Computed values

Task: estimate the GGA-PBEsol result for the Pd_Ta defect in tantala (space group Cmmm, #65) (Pd doping level: 25%) (remark: doubtful: the cell isn't fully relaxed).
Answer: total spin magnetic moment of the cell 0.680 μB and largest atomic spin magnetic moment 0.158 μB

Task: estimate the vdW-DF-cx result for the (11-20) face of lithium borocarbide (space group P63/mmc, #194) (film 6.9 angstroms in thickness).
Answer: EA 3.46 eV

Task: estimate the HSEsol result for As2GaIn2P (space group P1, #1).
Answer: calculated largest eigenvalue gap in the neighborhood of the Fermi level 0.803 eV and calculated electronic gap between occupied and empty levels 0.803 eV

Task: estimate the r²SCAN result for ZnGa4As4S (space group R3m).
Answer: volume 22.2 Å3/atom

Task: estimate the PET-OMat-S (machine-learned potential) result for the Bi_S defect (site 1 of 2) in HgS2Sn (space group P3m1, #156) (on 1 of 18 sublattice sites).
Answer: ΔE_sub 1.66 eV

Task: estimate the GGA-PBEsol result for the neutral Ga_i defect in AuCa2Ga (space group Fm-3m, #225) (cell size N_atoms = 32).
Answer: average DOS within approximately ±0.4 eV of the Fermi level 0.554 states/eV per atom

Q: What does PBEsol+DMFT give for PrRuGe (space group P4/nmm)?
A: The largest screened d-shell local moment in the paramagnetic phase is 0.078 μB, the largest instantaneous d-shell moment m_inst is 1.482 μB and the mass enhancement m*/m is 1.060.

Task: estimate the SevenNet-l3i5 (machine-learned potential) result for C3Hf2Ru9Zr (space group P-3m1, #164).
Answer: K0 258 GPa